Computed values

[r²SCAN shifted to the HSE06 gap] RbMgAlH6 (space group Imma): photon energy hν at the 1 per micron onset of direct absorption = 5.15 eV, calculated onset energy in excess of the band gap E_g = 0.95 eV, photon energy hν at the 10 per micron onset of direct absorption = 5.40 eV, α_direct at λ = 589 nm = 0.00 per μm, photovoltaic efficiency limit of a 0.5 μm film from direct optical transitions = 0.0 %
[r²SCAN+U shifted to the HSE06 gap] manganese(II) orthophosphate (space group P21/c): photon energy hν at the 1 per micron onset of direct absorption = 5.68 eV, calculated onset energy in excess of the band gap E_g = 1.06 eV, photon energy hν at the 10 per micron onset of direct absorption = 6.62 eV, α_direct at λ = 589 nm = 0.00 per μm, photovoltaic efficiency limit of a 0.5 μm film from direct optical transitions = 0.0 %
[r²SCAN shifted to the HSE06 gap] NaBaLaH6 (space group P3): photon energy hν at the 1 per micron onset of direct absorption = 4.21 eV, calculated onset energy in excess of the band gap E_g = 0.58 eV, photon energy hν at the 10 per micron onset of direct absorption = 4.48 eV, α_direct at λ = 589 nm = 0.00 per μm, photovoltaic efficiency limit of a 0.5 μm film from direct optical transitions = 0.0 %
[r²SCAN+U shifted to the HSE06 gap] CoSc2SnO6 (space group R3): photon energy hν at the 1 per micron onset of direct absorption = 4.44 eV, calculated onset energy in excess of the band gap E_g = 0.28 eV, photon energy hν at the 10 per micron onset of direct absorption = 5.34 eV, α_direct at λ = 589 nm = 0.00 per μm, photovoltaic efficiency limit of a 0.5 μm film from direct optical transitions = 0.0 %
[r²SCAN shifted to the HSE06 gap + SOC] BiZnO2Cl (space group P21/m): photon energy hν at the 1 per micron onset of direct absorption = 4.70 eV, calculated onset energy in excess of the band gap E_g = 0.40 eV, photon energy hν at the 10 per micron onset of direct absorption = 4.79 eV, α_direct at λ = 589 nm = 0.00 per μm, photovoltaic efficiency limit of a 0.5 μm film from direct optical transitions = 0.0 %
[r²SCAN shifted to the HSE06 gap] LiPuF6 (space group R-3): photon energy hν at the 1 per micron onset of direct absorption = 4.51 eV, calculated onset energy in excess of the band gap E_g = 0.77 eV, photon energy hν at the 10 per micron onset of direct absorption = 6.19 eV, α_direct at λ = 589 nm = 0.00 per μm, photovoltaic efficiency limit of a 0.5 μm film from direct optical transitions = 0.1 %
[r²SCAN shifted to the HSE06 gap] SrB2S4 (space group Cccm): photon energy hν at the 1 per micron onset of direct absorption = 4.62 eV, calculated onset energy in excess of the band gap E_g = 1.16 eV, photon energy hν at the 10 per micron onset of direct absorption = 4.92 eV, α_direct at λ = 589 nm = 0.00 per μm, photovoltaic efficiency limit of a 0.5 μm film from direct optical transitions = 0.0 %
[r²SCAN shifted to the HSE06 gap] Ba5Zn2(BO3)4F2 (space group C2/c): photon energy hν at the 1 per micron onset of direct absorption = 6.17 eV, calculated onset energy in excess of the band gap E_g = 0.68 eV, photon energy hν at the 10 per micron onset of direct absorption = 7.09 eV, α_direct at λ = 589 nm = 0.00 per μm, photovoltaic efficiency limit of a 0.5 μm film from direct optical transitions = 0.0 %
[r²SCAN+U shifted to the HSE06 gap] BiMnGeO5 (space group C2/c): photon energy hν at the 1 per micron onset of direct absorption = 3.30 eV, calculated onset energy in excess of the band gap E_g = 0.24 eV, photon energy hν at the 10 per micron onset of direct absorption = 3.95 eV, α_direct at λ = 589 nm = 0.00 per μm, photovoltaic efficiency limit of a 0.5 μm film from direct optical transitions = 2.4 %
[r²SCAN shifted to the HSE06 gap] K3Ba2RuO6 (space group C2/m): photon energy hν at the 1 per micron onset of direct absorption = 3.04 eV, calculated onset energy in excess of the band gap E_g = 0.09 eV, photon energy hν at the 10 per micron onset of direct absorption = 3.11 eV, α_direct at λ = 589 nm = 0.00 per μm, photovoltaic efficiency limit of a 0.5 μm film from direct optical transitions = 2.8 %
[r²SCAN+rVV10 shifted to the HSE06 gap] Tl2ZrBr6 (space group R-3): photon energy hν at the 1 per micron onset of direct absorption = 3.63 eV, calculated onset energy in excess of the band gap E_g = 0.07 eV, photon energy hν at the 10 per micron onset of direct absorption = 3.93 eV, α_direct at λ = 589 nm = 0.00 per μm, photovoltaic efficiency limit of a 0.5 μm film from direct optical transitions = 0.8 %
[r²SCAN shifted to the HSE06 gap] Bi2MgO4 (space group P42/mbc): photon energy hν at the 1 per micron onset of direct absorption = 3.71 eV, calculated onset energy in excess of the band gap E_g = 0.31 eV, photon energy hν at the 10 per micron onset of direct absorption = 3.91 eV, α_direct at λ = 589 nm = 0.00 per μm, photovoltaic efficiency limit of a 0.5 μm film from direct optical transitions = 0.6 %
[r²SCAN+rVV10 shifted to the HSE06 gap] LiInThBr6 (space group P-31c): photon energy hν at the 1 per micron onset of direct absorption = 3.93 eV, calculated onset energy in excess of the band gap E_g = 0.38 eV, photon energy hν at the 10 per micron onset of direct absorption = 4.16 eV, α_direct at λ = 589 nm = 0.00 per μm, photovoltaic efficiency limit of a 0.5 μm film from direct optical transitions = 0.1 %
[r²SCAN+rVV10 shifted to the HSE06 gap] (AsCl4)(AsF6) (space group P4/n): photon energy hν at the 1 per micron onset of direct absorption = 4.98 eV, calculated onset energy in excess of the band gap E_g = 0.11 eV, photon energy hν at the 10 per micron onset of direct absorption = 5.43 eV, α_direct at λ = 589 nm = 0.00 per μm, photovoltaic efficiency limit of a 0.5 μm film from direct optical transitions = 0.0 %
[r²SCAN shifted to the HSE06 gap] Bi2Si2O7 (space group C2/m): photon energy hν at the 1 per micron onset of direct absorption = 4.82 eV, calculated onset energy in excess of the band gap E_g = 1.34 eV, photon energy hν at the 10 per micron onset of direct absorption = 5.13 eV, α_direct at λ = 589 nm = 0.00 per μm, photovoltaic efficiency limit of a 0.5 μm film from direct optical transitions = 0.1 %
[r²SCAN shifted to the HSE06 gap] dilead trioxide (space group R-3): photon energy hν at the 1 per micron onset of direct absorption = 3.07 eV, calculated onset energy in excess of the band gap E_g = 0.42 eV, photon energy hν at the 10 per micron onset of direct absorption = 3.08 eV, α_direct at λ = 589 nm = 0.00 per μm, photovoltaic efficiency limit of a 0.5 μm film from direct optical transitions = 3.2 %